DFT results

| Compound | Symmetry | Functional | Remark | Magnetization M [μB/atom] |
|---|---|---|---|---|
| PtIrO4 | Cmmm | r²SCAN | the magnetic order is undecided | 0.0 |
| Ca5Sb3 | P6_3/mcm | r²SCAN | the magnetic order is undecided | 0.1 |
| MnZrO3 | R-3 | r²SCAN | - | 0.0 |
| TiCrC2 | P6_3/mmc | r²SCAN | - | 0.0 |
| BaSi2O5 | C2/c | r²SCAN | - | 0.0 |
| Sc7Sn3N2 | I4/mmm | r²SCAN | - | 0.0 |
| KBiO2 | C2/c | r²SCAN | - | 0.0 |
| DyCu6O8Cl | Fm-3m | r²SCAN | 4f moments left out | 0.1 |
| LuFe6Sn6 | P6/mmm | r²SCAN | - | 0.0 |
| Li2HgPb | Fm-3m | r2SCAN+rVV10 | - | 0.0 |
| CoTe | P6_3/mmc | r²SCAN | - | 0.0 |
| ErFe6Al6 | Immm | r²SCAN | 4f moments left out; the magnetic order is undecided | 0.9 |
| Ca5Ag2Bi | I4/mcm | r²SCAN | - | 0.1 |
| TlAsO4 | I4_1/a | r2SCAN+rVV10 | - | 0.0 |
| LiCuIn2Se4 | I-4 | r2SCAN+rVV10 | - | 0.0 |
| HfNiAu | P-6m2 | r²SCAN | - | 0.0 |
| Sc4Ag3Ga | Im-3m | r²SCAN | - | 0.0 |
| RaZr2O5 | C2/m | r²SCAN | - | 0.0 |
| Ra2Sc2O5 | Pbam | r²SCAN | - | 0.0 |
| PuVSi3 | P6_3/mmc | r²SCAN | - | 0.0 |
| Li2SrBi2 | P4/nmm | r2SCAN+rVV10 | - | 0.0 |
| K2AgSb | Cmcm | r²SCAN | - | 0.0 |
| 1T-PtTe2 | - | r2SCAN+rVV10 | - | 0.0 |
| NaSnP | P6_3mc | HSE06+D3 | - | 0.0 |
| Co2Al5 | P6_3/mmc | r²SCAN | - | 0.0 |
| CdAlSbTe | Pmm2 | r²SCAN | - | 0.0 |
| HoGeSi | Cmcm | r²SCAN | 4f moments left out | 0.0 |
| Ca4ZrN4 | P-1 | HSE | - | 0.0 |
| BiZrO4 | P2/c | r²SCAN | - | 0.0 |
| Ba3BiO | Pm-3m | r²SCAN | - | 0.0 |
| Ag4HgGe2S7 | Cc | r2SCAN+rVV10 | - | 0.0 |
| Pb3Sn | P-4m2 | r²SCAN | - | 0.0 |